crystal & space group & functional & mean atomic volume [Å^3/atom] \\
\hline
tetragonal HfGeAs & P4/nmm & MS0 & 18 \\